Simulation summary

Calculations on Ba2MnReO6 [Fm-3m] with r²SCAN yield a density of 7.47 g/cm³, an energy above competing phases of -11 meV/atom, a cohesive energy of 5.70 eV/atom and a states at Fermi level of 0.31 per eV per atom.
Calculations on rhombohedral Ca3SnSe4 [R-3m] (temperature: 600, bands: hse06, carriers: holes, doping: 19) with AMSET without the carriers' screening of phonons (r2SCAN's bands fitted to HSE06's, with spin-orbit coupling) yield a Seebeck coefficient with 10¹⁹ holes per cm³ at 600 K by AMSET of 385 μV/K, a peak power factor with holes at 600 K by AMSET of 1.9 μW/(cm K²), a peak power factor with holes at 600 K by AMSET along the best axis of 3.4 μW/(cm K²), a ratio of the best axis's peak power factor with holes at 600 K by AMSET to the worst axis's at that doping of 55.4 and a peak figure of merit with holes at 600 K for an assumed lattice of 0.10.
Calculations on the (010) surface of columbite-type NiV2O6 [Pbcn] with r2SCAN+U yield a surface energy of 0.72 J/m2.
Calculations on monoclinic Ho4MgS7 [Cm] with r2SCAN+rVV10 yield a formation energy of -2.29 eV/atom.
With Boltzmann equation in the hybrid HSE06, we obtain for monoclinic Zr3SnO8 [P2] (temperature: 300) a mean lattice thermal conductivity at 300 K by the Boltzmann equation in HSE06 of 9.15 W/(m K), a lattice thermal conductivity in its worst direction at 300 K by the Boltzmann equation in HSE06 of 6.86 W/(m K), a ratio of the best direction's lattice thermal conductivity to the worst's at 300 K by the Boltzmann equation in HSE06 of 1.56, a mean width of the phonons, as a share of their frequency, at 300 K by the Boltzmann equation in HSE06 of 1.60 % and a share of the lattice thermal conductivity that is tunnelling between modes at 300 K by the Boltzmann equation in HSE06 of 4.43 %.
Calculations on the (01-11) face of EuGe2-type calcium disilicide with r²SCAN yield a surface energy of 0.69 J/m2.
With HSE06, we obtain for BaSi2-type strontium digermanide a theoretical band gap of 0.80 eV.
With r²SCAN, we obtain for the (041) face of orthorhombic La2SbS5 [Pbam] a work function of 4.20 eV.